First-principles data

the reaction Al(CH3)3* → Al(CH3)2* + CH3* on Rh(211) precovered with 1.7 hfac per nm², 1.78 nm² cell, hfac: hexafluoroacetylacetonate by optB88-vdW//rev-vdW-DF2 (remark: the same calculation in rev-vdW-DF2 missed its lab check on clean surfaces' barriers; the layer rearranges into a higher form than its reference, and a lower one may exist; an adsorbed state may be short-lived; it may split as it lands; the layer has a lower arrangement that the search missed; the search may have missed a lower arrangement of the layer) → activation barrier relative to the adsorbed reactant 0.37 eV
dissociation of adsorbed cyclo[C(CH₂CH₃)(SiCl₂)CHCHCHCH] into adsorbed EtCp and SiCl₂ on the Co/Si-terminated (110) surface of CoSi₂ by RPBE//rev-vdW-DF2 → activation barrier relative to the adsorbed reactant 0.53 eV
CH₃OH* → CH₃O* + H* on Mo(110) already carrying 2.9 × 10¹⁴ (CH₃)₃CN/cm², cell cross-section 1.75 nm^2 by r²SCAN+rVV10//rev-vdW-DF2 (remark: the same calculation in rev-vdW-DF2 missed its lab check on clean surfaces' barriers) → activation barrier relative to the adsorbed reactant 0.24 eV, reverse barrier height, E_b,rev, from products at infinite separation on the surface 2.10 eV
surface step Al(C₂H₅)Cl* → AlCl* + C₂H₅* on Al-terminated ZrAl₃(110) with the D0₂₃ structure by rev-vdW-DF2 (remark: this method missed its lab check; the top lies below the separated reactants or products) → activation barrier relative to the adsorbed reactant 0.39 eV
the reaction HI* → H* + I* on Ru(0001) precovered with 1.9 (EtCp) per nm², 1.59 nm² cell by RPBE//rev-vdW-DF2 (remark: the reactant is unbound in this method, so this means little) → activation barrier relative to the adsorbed reactant 0.45 eV
reaction HfHCp(NH)Cl* → HfHCp(NH)* + Cl* on Hf/N-terminated HfN(100) by RPBE//rev-vdW-DF2 → activation barrier relative to the adsorbed reactant 0.37 eV
the reaction SiHCl3* → SiHCl2* + Cl* on Co/Si-terminated CoSi(100) precovered with 1.9 (EtCp) per nm², 1.56 nm² cell by optB88-vdW//rev-vdW-DF2 (remark: the same calculation in rev-vdW-DF2 missed its lab check on clean surfaces' barriers; it may split as it lands; DFT didn't follow the whole path) → activation barrier relative to the adsorbed reactant 0.26 eV
SiF₄(a) → SiF₃(a) + F(a) on Si-terminated TaSi₂(101̄2) predosed to a coverage of 3.9 Cl atoms/nm², cell cross-section 1.53 nm^2 by r²SCAN+rVV10//rev-vdW-DF2 (remark: the same calculation in rev-vdW-DF2 missed its lab check on clean surfaces' barriers) → activation barrier relative to the adsorbed reactant 0.53 eV, reverse barrier height, E_b,rev, from products at infinite separation on the surface 1.01 eV, TS energy vs. gas-phase reactant 0.21 eV, ΔE_a,app (covered − clean), with gas-phase reference states -0.19 eV
reaction Ir(EtCp)(cod)* → Ir(cyclo[C(CHCH3)CHCHCHCH])(cod)* + H* on Ir(111) precovered with 5.6 CO per nm², 1.61 nm² cell, cod: 1,5-cyclooctadiene by rev-vdW-DF2 (remark: this method missed its lab check on clean surfaces' barriers; the barrier may be too high, as the path starts above the reactants' lowest state; only an estimate, as no saddle converged) → activation barrier relative to the adsorbed reactant 1.05 eV, ΔE_a,app (covered − clean), with gas-phase reference states 0.43 eV
elementary step AlH₂(CH₂CHCH₂)* + * → AlH₂* + CH₂CHCH₂* on Al-terminated Ni₂Al₃(101̄1) by optB88-vdW//rev-vdW-DF2 (remark: the same calculation in rev-vdW-DF2 missed its lab check; the barrier may be too low, as DFT didn't follow the whole path) → activation barrier relative to the adsorbed reactant 0.34 eV, TS energy vs. gas-phase reactant -2.31 eV
dissociation of adsorbed MoO₂Br₂ into adsorbed MoO₂Br and Br on H-covered, Si-terminated tetragonal MoSi₂(112) (7.3 H nm⁻²), cell cross-section 1.24 nm^2 by RPBE//rev-vdW-DF2 (remark: the surface itself rearranges; the layer rearranges into a higher form than its reference, and a lower one may exist; the saddle has no imaginary mode on a rigid slab) → activation barrier relative to the adsorbed reactant 0.81 eV
CH₂N(CH)CH₂* fragmentation step giving CH₂NCH₂* + CH* on an Pt(111) slab by optB88-vdW//rev-vdW-DF2 (remark: the same calculation in rev-vdW-DF2 missed its lab check) → activation barrier relative to the adsorbed reactant 0.77 eV
Si(CH₃)₂(CHCH₂)* → Si(CH₃)(CHCH₂)* + CH₃* on the Al/Cu-terminated η2-CuAl(001) surface, indexed with b < c < a by r²SCAN+rVV10//rev-vdW-DF2 (remark: the same calculation in rev-vdW-DF2 missed its lab check; the saddle has no imaginary mode on a rigid slab; the surface itself rearranges) → activation barrier relative to the adsorbed reactant 1.28 eV
elementary step Al(C₂H₅)F₂* + * → AlF₂* + C₂H₅* on Al-terminated NiAl(100) by r²SCAN+rVV10//rev-vdW-DF2 (remark: the same calculation in rev-vdW-DF2 missed its lab check) → activation barrier relative to the adsorbed reactant 0.57 eV, TS energy vs. gas-phase reactant -2.36 eV
surface reaction Si₂H₆(ads) → 2 SiH₃(ads) on Ni/Si-terminated NiSi(111) with 1.7 CH₂CHCH₂ per nm² coadsorbed, cell cross-section 1.16 nm^2 by rev-vdW-DF2 (remark: this method missed its lab check on clean surfaces' barriers; an adsorbed state may be short-lived; it may split as it lands; the saddle has no imaginary mode on a rigid slab; the surface itself rearranges; an earlier saddle may be higher) → activation barrier relative to the adsorbed reactant 0.10 eV
elementary step *SiBrI → *SiI + *Br on the Si/Ti-terminated (131) facet of TiSi₂ (C54 structure, a < b < c) by optB88-vdW//rev-vdW-DF2 (remark: the same calculation in rev-vdW-DF2 missed its lab check; a bond is so stretched that an adsorbate may be little more than its pieces; further bonds break past the saddle) → activation barrier relative to the adsorbed reactant 0.02 eV